DFT results

When BaGeP2S8 (C2/m) is calculated with DFT (PBEsol), the density is 3.208 g/cm³, the mean nearest-neighbour distance is 2.170 Å, the lattice parameter a is 9.627 Å, the lattice constant b is 6.433 Å, the lattice parameter c is 8.985 Å and the ∠(a, c) of the conventional cell is 100.6 degrees.

We ran r²SCAN+rVV10 on Sn6SiS8 (F-43m) and found that its density is 3.595 g/cm³, its mean nearest-neighbour distance is 2.417 Å, its lattice parameter a is 12.26 Å and its mean shortest distance from S to any other atom is 2.338 Å.

We ran DFT (PBEsol) on Zn2Sb2O7 (C2/m) and found that its density is 5.117 g/cm³, its mean nearest-neighbour distance is 1.931 Å, its lattice parameter a is 6.223 Å, its lattice constant b is 9.605 Å, its lattice parameter c is 5.289 Å and its ∠(a, c) of the conventional cell is 93.30 degrees.

When Pt3In (Cmmm) is calculated with r2SCAN meta-GGA, the density is 17.80 g/cm³, the mean nearest-neighbour distance is 2.809 Å, the lattice parameter a is 5.663 Å, the lattice constant b is 7.525 Å, the lattice parameter c is 3.065 Å and the smallest separation between any platinum atom and another atom is 2.809 Å. Experiment gives Pt3In (yixunite, Pm-3m) a density of 18.33 g/cm³ (given as specific gravity).

When ZrSi3CGe3 (Amm2) is calculated with DFT (PBEsol), the density is 5.208 g/cm³, the mean nearest-neighbour distance is 2.277 Å, the lattice parameter a is 2.983 Å, the lattice constant b is 7.842 Å, the lattice parameter c is 11.05 Å and the avg. NN distance at the Zr site (4 neighbors) is 2.806 Å.

When Rb2MnCl4Br2 (I4/mmm) is calculated with HSE06 hybrid DFT, the density is 3.227 g/cm³, the mean nearest-neighbour distance is 2.622 Å, the lattice parameter a is 7.305 Å, the lattice parameter c is 10.17 Å and the avg. NN distance at the Rb site (12 neighbors) is 3.643 Å.

When ScGe2SbSe4S (Cm) is calculated with HSE06 hybrid DFT, the density is 4.793 g/cm³, the mean nearest-neighbour distance is 2.546 Å, the lattice parameter a is 12.68 Å, the lattice constant b is 5.547 Å, the lattice parameter c is 9.069 Å and the ∠(a, c) of the conventional cell is 134.2 degrees.

When LaY2Tl3Se6 (C2/m) is calculated with r2SCAN meta-GGA, the density is 6.426 g/cm³, the mean nearest-neighbour distance is 2.997 Å, the lattice parameter a is 7.369 Å, the lattice constant b is 12.75 Å, the lattice parameter c is 8.100 Å and the ∠(a, c) of the conventional cell is 107.6 degrees.